Calculated properties

According to HSE06, a neutral Au vacancy (5-fold site) in La2AgAu3Sn4 (P-4m2) (30-atom cell, from the pure elements) (remark: doubtful: it includes the strain energy of another functional's geometry) has a defect formation energy of 0.93 eV.
At the r²SCAN level, a neutral N vacancy (next to 6 Cr) in Mo3Cr2N5 (P-6m2) (40-atom cell, from the pure elements) shows a defect formation energy of 0.78 eV.
According to r²SCAN, the (110) surface plane of Nb$_2$CN (Cmc2$_1$, #36) (8.2 Å film) has a density of states within about 0.2 eV of the Fermi level of 0.494 states/eV per atom.
According to HSE12s, the (110) surface plane of La$_2$CoPtGe$_4$ (Amm2, #38) (6.1 Å film) has a calculated band gap of 0.00 eV.
At the rev-vdW-DF2 level, a Lu dopant on a Ta site (Lu$_{\mathrm{Ta}}$) in TaSi$_2$ (tantalum disilicide) (P3$_2$12, #153) (1 in 9) (remark: doubtful: it includes the strain energy of another functional's geometry) shows a substitution energy of 0.40 eV.
According to rev-vdW-DF2, Zr6C2N (P-31m) has a density of states within about 0.4 eV of the Fermi level of 0.853 states/eV per atom.
At the PBEsol level, the (11-20) surface of YNi2CuGa4 (R-3m) (4.1 Å film) shows a calculated band gap of 0.00 eV.
According to vdW-DF-C09, a Ta dopant on an Al site (Ta$_{\mathrm{Al}}$) in monoclinic aluminum niobate (1 in 6) (remark: doubtful: it includes the strain energy of another functional's geometry) has a substitution energy of 2.35 eV.
According to PBEsol, a Bi dopant on a Rh site (Bi$_{\mathrm{Rh}}$) in CsCl-type RhIn (Pm$\bar{3}$m, #221) (1 in 16) has a substitution energy of 3.61 eV.
According to r2SCAN+rVV10, Tl substituting for Sn (3-fold site) in Sn3O4 (P21/c) (1 in 12) has a substitution energy of 1.97 eV.
At the HSE06 level, the (11$\bar{2}$0) surface plane of ordered W$_{0.25}$Mo$_{0.75}$Ru (P$\bar{6}$m2, #187) (6.9 Å film) shows a work function of 4.12 eV.
At the r²SCAN level, CaPtGe (P213) shows an energy of formation of -0.95 eV per atom.
At the AM05 level, a neutral Sb-site vacancy (V$_{\mathrm{Sb}}$) (next to 10 Ti) in Ti$_{10}$AuSb$_5$ (C2, #5) (32-atom cell) shows a density of states within about 0.4 eV of the Fermi level of 1.098 states/eV per atom.
At the PBEsol level, a (110)-oriented film of RhCo (about 9 Å thick ({100} on the underlying cubic axes), with Al for the outermost Co) shows a mean distance to the nearest neighbour of 2.548 Å, a height between the outermost atoms of 7.525 Å and a distance from a replaced site to the nearest atom of the rest of the film of 2.555 Å.
According to HISS, a nanosheet of VPt$_2$S$_4$Te$_2$ (C2/m, #12) (1 layer) (remark: doubtful: the cells may differ in a second way, such as a distortion that only some of them made, so their differences needn't come from the stated change) has a work function of 5.50 eV.
According to BEEF-vdW, neutral antisite Al on the Ga sublattice (Al$_{\mathrm{Ga}}$) (5-fold site) in Ba$_2$AuGa$_3$Al$_4$ (P$\bar{4}$m2, #115) (30-atom cell, from the pure elements) (remark: doubtful: it includes the strain energy of another functional's geometry) has a defect formation energy of 0.35 eV.
According to r²SCAN, Ru substituting for Ir (6-fold site) in Ir3Ni5Si8 (Cm) (1 in 6) has a substitution energy of 0.33 eV.
According to r²SCAN, a neutral Se-site vacancy (V$_{\mathrm{Se}}$) in a sheet of ordered GaTe$_{0.5}$Se$_{0.5}$ (32-atom cell) has an ionization potential of 5.45 eV.
According to PBEsol, Rb$_2$CdSnTe$_4$ (I$\bar{4}$2m, #121) has an elastic Debye temperature of 134.8 K.
At the WC level, the (11$\bar{2}$0) surface plane of SrHOBr (P6$_3$mc, #186) (8.3 Å film) shows an electron affinity of 1.29 eV.
At the rVV10 level, Hf$_2$SnSe$_4$Te$_2$ (P3m1, #156) shows a density of states within about 0.4 eV of the Fermi level of 0.284 states/eV per atom.
According to r²SCAN, VMoC (P3m1) has a lattice constant a of 2.970 Å and a lattice constant c of 4.562 Å.
According to PBEsol+SOC, Sc$_3$Pt$_2$ (P$\bar{3}$m1, #164) has a calculated band gap of 0.00 eV.
At the PBEsol level, the (100) surface plane of La$_2$PdO$_2$ (I4/mmm, #139) (5.9 Å film) shows a surface energy of 1.01 J/m².
At the HSE06 level, the (110) surface plane of MgYPt$_2$ (P4/mmm, #123) (4.9 Å film) (remark: doubtful: it includes the strain energy of another functional's geometry) shows a surface energy of 1.08 J/m².
According to EAM (force field), Pd$_2$PtNi$_5$ (Cmmm, #65) has a bulk modulus of 180 GPa.
According to optPBE-vdW, Zr3AlSe (Cmcm) has an energy of formation of -0.66 eV per atom.
At the r²SCAN level, Nb substituting for Zr in YZr2Pt9 (P4/mmm) (1 in 4) shows a lattice constant a of 4.037 Å, a lattice constant c of 12.13 Å, a mean distance from the doped site to its 12 nearest neighbours of 2.810 Å and a change in volume per atom of -0.518 %.
At the PET-OMAD-S (machine-learned potential) level, BaCaWO$_3$F$_4$ (Cc, #9) shows an elastic Debye temperature of 272.8 K.
According to r²SCAN, a neutral Sn-on-Nb antisite (next to 6 Sn and 8 V) in Nb3V4Sn2 (P-3m1) (36-atom cell) (remark: doubtful: a missing or small moment may come from starting with too little spin, or none) has a density of states within about 0.4 eV of the Fermi level of 0.910 states/eV per atom.
According to PBEsol, Mg$_3$Sc$_4$Rh (P4/mmm, #123) has an elastic constant C33 of 52.73 GPa, an elastic constant C44 of 52.78 GPa, a largest spin moment on one atom of 0.058 μB, a Poisson's ratio (Hill average) of 0.329, a longitudinal speed of sound in a polycrystal of 4.967 km/s and a transverse speed of sound in a polycrystal of 2.510 km/s.
According to PBEsol, a neutral Pd-site vacancy (v$_{\mathrm{Pd}}$) (site 3 of 5) in ScVPd$_{14}$ (P4/mmm, #123) (32-atom cell) (remark: doubtful) has a net spin moment of the cell of 1.48 μB.